{"formula": "tetragonal Co2PtPd2Si5", "sg": "P4mm", "xc": "DFT (PBEsol)", "lattice constant a [Å]": 2.879, "lattice constant c [Å]": 15.11, "density [g/cm³]": 8.834, "mean distance to the nearest neighbour [Å]": 2.488}